Simulation summary

With GGA-PBE, we obtain for the strontium calcium tantalum oxide SrCaTa₂O₆ [Amm2, no. 38] a ΔH_f of -2.82 eV/atom.